| Crystal | System | Method | Remark | Electronic energy difference E(quartet) − E(sextet) [eV] | Spin-state splitting E_doublet − E_sextet (electronic energies) [eV] |
|---|---|---|---|---|---|
| gaseous RuI4⁻ | sextet, anion of: ruthenium tetraiodide | PBE0-D3(BJ)//ωB97X-D3(BJ) | a ground state's spin is unsure | 0.14 | 0.23 |